[r²SCAN+U] BaCr(BO3)2 in P-1, No. 2 (remark: has imaginary modes): most imaginary phonon frequency = -128 1/cm
[r²SCAN] BaTiO3 in C2221: max. electronic part of the linear EO coefficient r = 0.21 pm/V
[r²SCAN+rVV10] Hg3BeTe4 in I-42m: one-dimensional rms displacement of Hg atoms at 0 K = 0.047 angstrom, one-dimensional rms displacement of Be atoms at 0 K = 0.074 angstrom, one-dimensional rms displacement of Te atoms at 0 K = 0.041 angstrom
[r²SCAN+U] MnO2 in I4/m: one-dimensional rms displacement of Mn atoms at 298 K = 0.057 angstrom, one-dimensional rms displacement of O atoms at 298 K = 0.069 angstrom